First-principles data

Calculations on the aqueous cleavage of the Si-Si bond of Si(OH)3-SiH2CH3 (a cluster model of carbon-doped silicon) by water (3 further explicit waters, in pure water, associative path) with ωB97M-V/C-PCM//B3LYP-D4 (remark: this method missed its lab check; the change with temperature is unreliable) yield a log10(k_Eyring/s⁻¹) per bond at 80 °C in pure water of -7.9 and a log10(k_Eyring/s⁻¹) per bond at 160 °C in pure water of -5.7.
With ωB97M-V/C-PCM//B3LYP-D4, we obtain for the breaking of the Ga-Sb bond in a cluster model of GaSb, Ga(OH)₂(H₂O)-SbH₂, on reaction with HBr in the aqueous phase (3 further explicit waters, etchant at 1 mol/L, its parts already together, a path on which the metal first binds the new group) (remark: this method missed its lab check; the change with temperature is unreliable; the metal has fewer neighbors than in many solids, so may react far more easily than its film; the metal may hold too few waters; ωB97M-V's barriers on metals are below measured ones) a log10 of the reaction rate per bond in 1/s from the Eyring equation at 80 °C with the preassociated etchant complex at 1 M of -5.0.